the ionizing electron–Co(CF$_3$)(CO)$_3$ collision in the gas phase that yields the Co(CF$_3$)(CO)$_2$ cation, a neutral CO fragment and 2 free electrons was studied in ωB97M-V//ωB97X-D3(BJ) (remark: not checked against measurements; far from the other functionals; a ground state's spin is unsure), where its 0 K thermochemical limit for the reaction equals 8.76 eV.

the reaction Si2H6* → 2 SiH3* on Ni-terminated δ-Ni2Si(100) (axes b < a < c) precovered with 2.9 PF3 per nm² (lateral cell area: 1.05 nm²) was studied in rev-vdW-DF2 (remark: not checked against measurements; the layer rearranges into a higher form than its reference, and a lower one may exist; it may split as it lands), where its reaction energy for separately adsorbed reactants and products equals -0.57 eV.

Within RPBE//rev-vdW-DF2, Si$_3$H$_8$ adsorbed on Si-terminated NbSi$_2$(10$\bar{1}$2) precovered with 5.2 I per nm² (lateral cell area: 1.53 nm²) (remark: the same calculation in rev-vdW-DF2 missed its lab check on clean surfaces; an adsorbed state may be short-lived) is found to have an adsorption energy ΔE$_{ads}$ (exothermic negative) of 0.57 eV.

Within PBE0-D3(BJ)//ωB97X-D3(BJ), the gas-phase ligand-exchange reaction Pt(acac)2 + SiH$_2$I$_2$ → Pt(acac)I + SiH$_2$IOC(CH$_3$)(CHC(CH$_3$)(O)) (acac: acetylacetonate) (remark: not checked against measurements) is found to have an enthalpy change of the reaction at 298 K of 81.4 kJ/mol.

Within r2SCAN meta-GGA, Si$_{\mathrm{i}}$ in cubic Y$_2$O$_3$ (ground-state configuration along the migration path) (remark: a rival form or path lies close; not checked against measurements) is found to have a P$_{min}$ (q = 0), lowest principal value of the elastic dipole tensor P$_{ij}$ (P > 0 for expansion) of 7.0 eV, a second-largest principal component of the elastic dipole tensor for charge state 0 (positive if the defect expands the lattice) of 15.8 eV and a P$_1$ in the 0 charge state (elastic dipole principal values ordered P$_1$ ≥ P$_2$ ≥ P$_3$, positive for dilatation of the crystal) of 22.6 eV.

Within RPBE-D3//r2SCAN+rVV10, the N$_2$H$_4$/In$_{0.5}$Ga$_{0.5}$As(110) adsorption system with a bare substrate (non-dissociative adsorption, θ = 0.69 nm⁻²) (remark: the same calculation in r2SCAN+rVV10 missed its lab check; the alloy is an ordered stand-in) is found to have an adsorbate binding energy E$_b$ (more negative = stronger binding) of -1.14 eV.

Within r2SCAN meta-GGA, Nb$_{\mathrm{In}}$ in InP (lowest formation energy configuration for each q) is found to have an isotropic elastic dipole in charge state 0 (positive for lattice expansion) of -1.6 eV.

Within GGA-PBEsol, polar o-phase (Pca21) HfO$_2$ containing uncompensated O vacancies at a site concentration of 1.56% (sharing the in-plane lattice of the polar phase's (001) film at 0% biaxial strain, in the orientation where its own energy is lowest, Hf$_{32}$O$_{63}$ computational cell) (remark: not checked against measurements) is found to have a film energy relative to the polar orthorhombic phase (Pca2_1) film of 0.0 meV per formula unit.

Within r2SCAN ΔSCF on r2SCAN+rVV10 geometries, an N atom (in a molecule with no bond to the surface; bonded to 2 C and Hf; one of 4 alike) of intact adsorbed Hf(NEt2)4 on α-cristobalite SiO2(101) with 2.4 OSiMe3 and 2.4 OH per nm² (coverage 0.61 per nm²) (remark: its lab check passed, but had no case like this; one of several forms of this termination) is found to have a N 1s binding energy (referenced to the vacuum level of the adsorbate-free surface, calibrated to one measured line) of 401.81 eV.

The ligand transfer F* + TiCl4 → Cl* + TiFCl3, which hands Cl to a top Al atom (originally bonded to 3 O and 3 F; already with 2 Cl in place of as many F) on fluorinated α-Al2O3(0001), with 15.3 F per nm² (1.37 nm² cell) was studied in r2SCAN+rVV10 (remark: a surface atom is also pulled from its site; the product has a lower form), where its length of the Cl–Al bond formed in the reaction, in the product geometry equals 2.06 angstrom.

the aqueous cleavage of the Si-O bond of SiH(SiH3)2-OH (a cluster model of silicon) by F⁻ (extra explicit waters: 3, etchant: 1 M, mechanism: associative) was studied in ωB97M-V/SMD//B3LYP-D4 (remark: this method missed its lab check; rough, as its top isn't a saddle), where its log₁₀(k$_{TST}$/s⁻¹) per bond (25 °C, [etchant] = 1 M) equals -2.5 and its log10 k$_{Eyring}$ (second order, per bond, k in L mol⁻¹ s⁻¹, dilute limit, 25 °C) equals -2.5.

F at the symmetric [1$\bar{2}$10] tilt grain boundary with (10$\bar{1}$3) boundary plane in hcp Ru (one impurity atom per 0.67 nm²) was studied in r2SCAN meta-GGA (remark: only its sign was checked against measurements; the host has moments that may be an artifact), where its Rice-Wang strengthening energy per solute atom (positive = strengthening, negative = embrittling), solute left at its as-cleaved site equals -2.94 eV and its Δ(2γ_int), solute left at its as-cleaved site equals -0.71 J m⁻².

Within HISS, an O-vacancy defect close to the HfO$_2$-on-InP(001) interface (InP termination: In) (3.3 Å into the amorphous HfO2 from interface 1, the upper cation-terminated (001) face of InP against HfO2, at a site bonded to 4 Hf) (remark: one site in one model; shallow levels aren't counted; a lower structure may be missing) is found to have a sole stable charge state within the InP band gap of 2 e.

Within r2SCAN meta-GGA, Ir$_{\mathrm{Zr}}$ in monoclinic ZrO$_2$ (total magnetic moment 0 μB for q = -1 and 1 μB for q = -2) (remark: a lower electronic state was found; one charge is never the lowest (negative U); one vibration describes it poorly; the carrier changes its orbital on the way; from an extrapolated curve; such barriers missed their lab check, and real ones can be far lower) is found to have a classical barrier for electron capture at charge state -1 (configuration-coordinate diagram) of 0.78 eV and an electron capture barrier from Marcus theory (initial charge state -1) of 0.38 eV.

the aqueous oxidation of the Si-H bond of SiH2(OH)-H by HO2⁻ (3 further explicit waters, etchant at 1 mol/L, multistep oxidation) was studied in PBE0-D3(BJ)/SMD//B3LYP-D4 (remark: this method missed its lab check), where its maximum Gibbs energy rise from the reactants or any minimum to a later transition state at 25 °C equals 52.3 kJ/mol and its log₁₀(k$_{TST}$/s⁻¹) per bond (25 °C, [etchant] = 1 M) equals 3.6.

Within optB86b-vdW, a bilayer of GaSe-type Ga2SeTe (Te-Ga-Ga-Se from the bottom) on SnSe2 sliding from AbC AbbA to AbC BccB stacking (bottom-up stacking notation, uppercase anions, strained into a commensurate 1×1 cell) (remark: not checked against measurements) is found to have a lattice parameter a of 3.883 angstrom.